First-principles data

formula & system & theory & remark & intensity-weighted centroid of the harmonic frequencies [cm⁻¹] & harmonic vibrational frequency upon H-to-D isotopic substitution [cm⁻¹] \\
\hline
OH-terminated α-cristobalite SiO$_{2}$(101) with 4.9 single Si-OH groups per nm² & band of the Si-O stretch of OH bonded to Si (mixed with the bend of OH bonded to Si; motion of the slab's own bonds; 6 modes per cell) at the reacting site before the step La-O-H* + HfCl4 → La-O-HfCl3* + HCl (earlier: LaCp3 binds at O-H and loses Cp as CpH, then H2O replaces the grafted group's Cp with OH, releasing CpH (twice)), 1.6 nm² cell & r²SCAN+rVV10 & such values missed their lab check in r2SCAN+rVV10; other bonds also changed, which the equation doesn't show & 894 & 882 \\